First-principles data

Crystal; Space group; System; Functional; Remark; Result
HfH(NH)F(ads) → HfHF(ads) + NH(ads) on mixed-terminated (Hf/N) HfN(100); -; -; rev-vdW-DF2; -; "stretched Hf-N bond length in the TS geometry (bond breaking) 3.47 Å; rigid-slab imaginary frequency at the first-order saddle point, given as a positive number 152 1/cm; total net Bader charge of the adsorbed species in the TS geometry -1.29 e; ZPE correction to Ea,fwd -0.05 eV"
monoclinic HfO2; P21/c; interstitial Fe, in its lowest form at each charge; r2SCAN; "the supercell may bias an open shell's anisotropy; not checked against measurements"; "P_min (q = +3, EF at VBM), lowest principal value of the elastic dipole tensor Pij (P > 0 for expansion) 2.9 eV; second-largest principal value of the elastic dipole tensor Pij at q = +3 with the Fermi level at the valence band edge (positive sign for expansion) 9.3 eV; largest principal value of the elastic dipole tensor in charge state +3 with the Fermi level at the VBM (positive for lattice expansion) 17.7 eV"
Zn₂SnO₄ (P₄₁₂₂):Si_Zn 12.5%, 3.1×10²¹ cm⁻³; -; periodically repeated neutral dopants, site with 4 O neighbors and point symmetry 1, r2SCAN lattice constants of the pristine host, no SOC; TASK on r²SCAN geometries; "not checked against measurements; the host is distorted throughout the cell; one dopant per cell can't show mixed charge states"; free carriers per dopant in the host bands 0.00
transition state of the gas-phase silylation Cu(dmap)2 + SiHCl3 → Cu(SiCl3)(dmap) + Hdmap; -; "doublet path, step 2 of 2; Hdmap: 1-dimethylamino-2-propanol, dmap: 1-dimethylamino-2-propoxide"; ωB97X-D3(BJ); -; "H-O internuclear distance for the bond formed in going from reactants to products 1.01 Å; H-O MBO (bond formed on reaction) 0.77"